Compound; Symmetry; Functional; Calculated band gap [eV]
rhombohedral Sb2Se2Te; R3m, #160; HSE06 hybrid DFT; 0.64
CsKIn2Sb8; Pmn21; HSE06 hybrid DFT; 0.75
CuAu-ordered GaAlAs2; P-4m2; HSE06 hybrid DFT; 1.84
rhombohedral CF7N; R3m, #160; HSE06 hybrid DFT; 9.53